tetragonal intermetallic Sc2HfGa [P4/mmm]; SG4; volume: 20.4 Å³ per atom